- cubic ScPd (space group Pm-3m): r²SCAN density of states within about 0.2 eV of the Fermi energy 0.598 states/eV per atom, ⟨vF⟩ 6.948 10⁵ m/s
- tetragonal WGe2 (space group I4/mmm): LDA+SOC density of states within about 0.2 eV of the Fermi energy 0.292 states/eV per atom, ⟨vF⟩ 4.597 10⁵ m/s
- tetragonal TiNbN2 (space group I41/amd): MS2 density of states within about 0.2 eV of the Fermi energy 0.460 states/eV per atom
- orthorhombic Na3Sb (space group Pmm2), pressure: 2 GPa: r²SCAN (remark: doubtful) density of states within about 0.2 eV of the Fermi energy 0.190 states/eV per atom, ⟨vF⟩ 7.521 10⁵ m/s
- tetragonal RuNiPtAl2 (space group I4mm): PBEsol density of states within about 0.2 eV of the Fermi energy 1.166 states/eV per atom
- Mn3Ag2Cu5 (space group P4/mmm): PBEsol density of states within about 0.2 eV of the Fermi energy 0.596 states/eV per atom, spin polarization near the Fermi level -53.70 %, highest spin moment of any atom 3.326 Bohr magnetons
- hcp Ag (space group P63/mmc): PBEsol density of states within about 0.2 eV of the Fermi energy 0.288 states/eV per atom, ⟨vF⟩ 13.29 10⁵ m/s
- TaP (space group P-6m2), on the lattice of MoP: PBEsol density of states within about 0.2 eV of the Fermi energy 0.153 states/eV per atom, ⟨vF⟩ 4.609 10⁵ m/s